Al2C2MoNb3 in P3m1; DFT (PBEsol); density of states within about 0.4 eV of the Fermi level: 0.388 states/eV per atom
calcium digermanide in P-3m1, Sr incorporated on the Ca sublattice (7-fold site), site fraction 1/12; DFT (r2SCAN); density of states within about 0.4 eV of the Fermi level: 0.201 states/eV per atom
Ca4In2O in I41/amd, Mg substituting for Ca (13-fold site), 1 in 16; DFT (PBEsol); density of states within about 0.4 eV of the Fermi level: 0.311 states/eV per atom
V2CrGaO6 in R3, neutral V vacancy (site 2 of 2), 40-atom cell; DFT (PBEsol); density of states within about 0.4 eV of the Fermi level: 0.416 states/eV per atom; spin polarisation near the Fermi level: -94.40 %; net spin moment of the cell: 1 μB; largest spin moment on one atom: 2.247 μB
La2Au3AgAl4 in C222, Pb substituting for Al (site 2 of 3), 1 in 12; BLYP; density of states within about 0.4 eV of the Fermi level: 0.544 states/eV per atom
CdCu2GeSe2Te2 in Fmm2, As incorporated on the Te sublattice, site fraction 1/8; DFT (LDA); density of states within about 0.4 eV of the Fermi level: 0.260 states/eV per atom
BInTi2Zr in P2/m; DFT (r2SCAN); density of states within about 0.4 eV of the Fermi level: 0.642 states/eV per atom
Ca2InNi4Sb3 in P-4m2; MS-PBEl; density of states within about 0.4 eV of the Fermi level: 0.534 states/eV per atom